Computed values

According to WC, Cd$_{8}$O$_{2}$SeS$_{5}$ (Pm, No. 6) (remark: doubtful: it includes the strain energy of another functional's geometry) has a formation enthalpy of -0.72 eV/atom.
At the r2SCAN+D3(BJ) level, a two-dimensional crystal of Po$_{2}$Bi$_{2}$S (R-3m, No. 166) (1-layer) shows a formation enthalpy of -0.21 eV/atom.
At the OFR2 level, CaCuPtGe$_{2}$ (I-4m2, No. 119) (remark: doubtful: it includes the strain energy of another functional's geometry) shows a formation enthalpy of -0.57 eV/atom.
According to DFT-PBEsol, MgSc$_{3}$Fe$_{2}$ (P4/mmm, No. 123) has a formation enthalpy of -0.12 eV/atom.
At the MACE-MPA-0 (machine-learned potential) level, ordered BeSi$_{0.75}$Ge$_{0.25}$P$_{0.5}$Sb$_{0.5}$As (P1, No. 1) shows a formation enthalpy of -0.14 eV/atom.
At the rev-vdW-DF2 level, a two-dimensional crystal of ordered W$_{0.5}$Mo$_{0.5}$S$_{2}$ (Pc, No. 7) (1-layer) shows a formation enthalpy of -0.94 eV/atom.
According to DFT-PBEsol, magnesium ditelluride (Pnnm, No. 58) has a formation enthalpy of -0.53 eV/atom.
At the MACE-MPA-0 (machine-learned potential) level, RhNiSi$_{3}$Ge (Pm, No. 6) shows a formation enthalpy of -0.36 eV/atom.
According to optB88-vdW, a two-dimensional crystal of Ag$_{2}$TcBr$_{6}$ (R-3, No. 148) (1-layer) has a formation enthalpy of -0.57 eV/atom.
At the DFT-PBEsol level, AuZn$_{5}$ (P-62m, No. 189) shows a formation enthalpy of -0.12 eV/atom.
At the r2SCAN+rVV10 level, Ti4Mn4Co4Sn3Ge (P-43m) shows a formation enthalpy of -0.23 eV/atom.
At the DFT-r2SCAN level, RuPdP (F-43m, No. 216) shows a formation enthalpy of -0.52 eV/atom.
According to DFT-r2SCAN, WNi6Cu5 (Cmmm) has a formation enthalpy of 0.04 eV/atom.
At the rev-vdW-DF2 level, SnTe$_{5}$ (Cmcm, No. 63) shows a formation enthalpy of 0.06 eV/atom.
At the DFT-HSE06 level, Y$_{2}$Hf$_{4}$C$_{3}$N$_{3}$ (P2/m, No. 10) (remark: doubtful: it includes the strain energy of another functional's geometry) shows a formation enthalpy of -1.45 eV/atom.
According to SOGGA11, BaAl2O4 (P6322) has a formation enthalpy of -2.74 eV/atom. In experiments on BaAl2O4 (hexagonal, P63), the formation enthalpy is -2324.2 kJ/mol (298 K).
According to DFT-r2SCAN, CaNbVO6 (Cm) has a formation enthalpy of -2.99 eV/atom.
At the DFT-PBEsol level, Co$_{8}$Cu (I4/mmm, No. 139) shows a formation enthalpy of 0.06 eV/atom.
At the PET-OMat-S (machine-learned potential) level, La$_{5}$As$_{4}$Bi (I4/mmm, No. 139) shows a formation enthalpy of -1.42 eV/atom.
According to rSCAN, Mg$_{4}$BiSbP$_{2}$O$_{12}$ (Amm2, No. 38) (remark: doubtful: it includes the strain energy of another functional's geometry) has a formation enthalpy of -2.58 eV/atom.
At the DFT-HSE06 level, Rb2TaF2Br4 (C2/m) (remark: doubtful: it includes the strain energy of another functional's geometry) shows a formation enthalpy of -2.04 eV/atom.
At the vdW-DF-cx level, ordered Ba$_{0.5}$Sr$_{0.5}$As$_{2}$F$_{8}$ (C2/m, No. 12) (remark: doubtful: it includes the strain energy of another functional's geometry) shows a formation enthalpy of -2.61 eV/atom.
At the r2SCAN+SOC level, InAlSb2 (P-4m2) (remark: doubtful: it includes the strain energy of another functional's geometry) shows a formation enthalpy of -0.25 eV/atom.
According to DFT-r2SCAN, TaW$_{5}$Mo (Fmm2, No. 42) has a formation enthalpy of -0.04 eV/atom.